Computed values

According to r2SCAN+rVV10, the reaction NH2* → NH2(g) (desorption of a radical) at a surface Si atom on otherwise H-covered 3C-SiC(001)-2×1 (a neighbouring Si bears H, 1.52 nm² cell) has a Si-N interatomic distance before bond rupture of 1.71 Å.